Sn2Ge2S3Se5, sheet | HSE06 hybrid DFT (remark: doubtful) | ionisation energy: 6.63 eV
γ-TeO2 in P212121, (100) surface, 4.3 Å film | r2SCAN+D4 | ionisation energy: 6.28 eV
As2K2Pt in No. 63, (100) slab, 12.6 Å film | HSE06 hybrid DFT | ionisation energy: 2.57 eV
lead metastannate (PbSnO3) in No. 167, (11-20) slab, 11.6 Å film | HSE06 hybrid DFT | ionisation energy: 6.28 eV
AgCl7Rb2 in No. 12, (010) slab, 10.3 Å film | HISS | ionisation energy: 8.28 eV
TaWO4, (100) film, about 8 Å thick ({001} on the underlying tetragonal axes), with Ru for the outermost Ta | r2SCAN meta-GGA | ionisation energy: 3.84 eV
Ca5S6Sr in No. 12, (010) slab, 12.1 Å film | r2SCAN meta-GGA | ionisation energy: 4.67 eV
B8 barium monoxide, (11-20) slab, 15.0 Å film | HSEsol | ionisation energy: 2.81 eV [expt.: BaO (Fm-3m): ionisation energy 5 eV (photoemission threshold)]